Simulation summary

* O vacancy in amorphous In–La–O with a cation ratio In:La of 5:1: HSE06 (remark: a learned potential made the glass; probably too shallow; leaves out levels buried in the valence band; some of its traps are shallow in r2SCAN, and may ionise in a larger cell) σ of the occupied KS defect level over sites, charge 0 0.41 eV